Simulation summary

## Ca3BO3P (#194), temperature: 300
hybrid DFT (HSE06) results
c-axis κl at room temperature obtained by solving the BTE at the HSE06 level: 3.39 W/m·K

## zircon VScO4, temperature: 300
hybrid DFT (HSE06) results
c-axis κl at room temperature obtained by solving the BTE at the HSE06 level: 3.30 W/m·K

## TmOI (#129), temperature: 300
HSE06+D3 results
c-axis κl at room temperature obtained by solving the BTE at the HSE06 level: 0.90 W/m·K

## Ga4GeSb2Te (#121), temperature: 300
hybrid DFT (HSE06) results
c-axis κl at room temperature obtained by solving the BTE at the HSE06 level: 12.07 W/m·K

## Ca4PdO6 (R-3c), temperature: 300
hybrid DFT (HSE06) results
c-axis κl at room temperature obtained by solving the BTE at the HSE06 level: 5.02 W/m·K

## wurtzite MgSe (#186), temperature: 300
hybrid DFT (HSE06) results
c-axis κl at room temperature obtained by solving the BTE at the HSE06 level: 26.23 W/m·K

## Ca3Se2S (#9), temperature: 300
hybrid DFT (HSE06) results
c-axis κl at room temperature obtained by solving the BTE at the HSE06 level: 4.13 W/m·K

## VHgLiO4 (#63), temperature: 300, grain: 50
hybrid DFT (HSE06) results
c-axis κl at room temperature obtained by solving the BTE at the HSE06 level: 2.95 W/m·K
fraction of bulk lattice thermal conductivity retained at a grain size of 50 nm at room temperature (HSE06): 71.7 %